Calculated properties

r2SCAN meta-GGA predicts that YBi2 in Cmcm has a ΔHf of -0.63 eV/atom.

DFT (PBEsol) gives Cu2HgSiTe4 in Ama2 a configurational energy (I-42m ordering taken as zero) of 27.54 meV/atom.

DFT-LDA gives PbHfO2S in P4/mmm (at 6 GPa) an a of 4.007 Å, a c lattice constant of 4.945 Å, a ρ of 9.406 g/cm3, a mean nearest-neighbour (NN) spacing of 2.263 Å, a shortest center-to-vertex distance in the Pb coordination polyhedron of 2.833 Å and a maximum distance from Pb to its first-shell neighbors of 3.182 Å.

DFT (PBE) predicts that TiSnS4 in Pc (same cell size and shape as ZrSnS4) has a theoretical band-gap energy of 0.35 eV.

DFT (PBE) gives InAlN2 in Pmn21 (at 3 GPa) (remark: without LO-TO splitting) a highest Γ-point phonon frequency of 723 cm⁻¹.

HSE06@PBE predicts that InGa5N6 in Cm ((001) in-plane biaxial strain of +1%) has a theoretical minimum direct energy gap of 2.148 eV.

r2SCAN meta-GGA predicts that Co4GaGe3 in R3 has a magnetization M of 0.38 μ_B/atom.

AM05 gives Zr4C3N in R-3m an electronic density of states near the Fermi level (within about 0.2 eV) of 0.165 states/eV per atom.